DFT results

Within r2SCAN+D4, Bi10Se3 (R-3m, No. 166) is found to have a mean atomic volume of 33.6 Å³/atom.